DFT results

Crystal & Space group & Case & Method & Remark & Electron effective mass [m0] & experiment \\
\hline
monoclinic K4AgAuBi2 & C2/m, no. 12 & biaxially strained by +1% in the (100) plane & PBE+D3(BJ) & - & 0.25 & - \\
quartz-type GeO2 & - & uniaxial strain ε = -0.75% along [1-100] & WC & - & 0.40 & - \\
monoclinic LuInAl2O6 & Cm, no. 8 & - & DFT-PBEsol & - & 0.34 & - \\
monoclinic ScLuTa2O8 & P2, no. 3 & - & DFT-PBEsol & doubtful & 1.87 & - \\
tetragonal MgMnO3 & I4/mcm, no. 140 & - & DFT-PBE & doubtful & 0.38 & - \\
tetragonal Pb2HfTiO6 & P4mm, no. 99 & - & PBE+U & - & 0.31 & - \\
BaGeO2 & - & two-dimensional structure, lattice fixed to that of PbGeO2 & DFT-r2SCAN & - & 1.15 & - \\
hexagonal ordered W0.5Mo0.5Se2 & P-6m2, no. 187 & - & r²SCAN+D3(BJ) & - & 0.55 & - \\
tetragonal Ag4HfS4 & I-42m, no. 121 & - & DFT-PBE & - & 0.32 & - \\
orthorhombic Bi2Al4O9 & Pbam, no. 55 & biaxially strained by -2.25% in the (001) plane & DFT-PBEsol & - & 0.56 & - \\
tetragonal SrPbZrTiO6 & I-4, no. 82 & - & DFT (LDA) & doubtful & 0.76 & - \\
Cd3AlGaSnO8 & Cm & +2% biaxial strain in the (010) plane, other dimensions held & SCAN & - & 0.19 & - \\
rhombohedral ordered Mg0.5Zn0.5Se & R-3m, no. 166 & - & DFT-PBE & - & 0.21 & - \\
rhombohedral Ti2Si3C5 & R3m, no. 160 & - & rSCAN & doubtful & 0.76 & - \\
tetragonal NaScTe2 & I4/mcm, no. 140 & - & DFT-PBEsol & - & 0.62 & - \\
tetragonal HgGa2S4 & P-42m, no. 111 & - & DFT-r2SCAN & - & 0.18 & - \\
tetragonal MgZrO3 & P4mm, no. 99 & - & PBE+D3(BJ) & - & 0.46 & - \\
trigonal InAlSeTe & P3m1, no. 156 & - & GLLB-SC & - & 0.16 & - \\
CdH2O2 & P-3m1 & +4.5% uniaxial strain along [11-20], other dimensions held & DFT (LDA) & - & 0.30 & - \\
InSe & - & two-dimensional structure & DFT-PBEsol & - & 0.35 & - \\
tetragonal BaGa2ZrO6 & P4/mmm, no. 123 & - & rSCAN & - & 0.68 & - \\
rhombohedral ZrSiC2 & R3m, no. 160 & - & DFT-PBEsol & - & 0.49 & - \\
monoclinic ordered Mg0.125Zn0.875O & Pm, no. 6 & uniaxial strain ε = -1.6% along [010] & DFT-PBE & - & 0.17 & - \\
W2Mo2Se3STe4 & - & two-dimensional structure, +0.5% in-plane biaxial strain & DFT-r2SCAN & - & 0.46 & - \\
rhombohedral MgCdSnGeO6 & R3, no. 146 & biaxially strained by +3% in the (0001) plane & vdW-DF-cx & - & 0.19 & - \\
TlAlH4 & I4/mcm & +4.5% biaxial strain in the (001) plane, other dimensions held & PW91 & doubtful: the gap is so narrow that the bands may be inverted & 0.31 & - \\
K2RbBiCl6 & Fm-3m & at 3 GPa & DFT (LDA) & - & 0.53 & - \\
β-Si3N4 & P63/m, no. 176 & - & DFT-r2SCAN & - & 0.50 & Si3N4 (amorphous): electron mass 0.5 m_e (film, approximate value) \\
trigonal Sc2Ge2S5 & P-3m1, no. 164 & - & GLLB-SC & - & 0.41 & - \\
rhombohedral Sc2Se2Te & R3m, no. 160 & - & optB88-vdW & - & 0.51 & - \\
tetragonal MgSn5O6 & P4mm, no. 99 & - & rev-vdW-DF2 & - & 0.40 & - \\
Na3BN2 & P21/c & +0.8% biaxial strain in the (100) plane & DFT-r2SCAN & - & 0.46 & - \\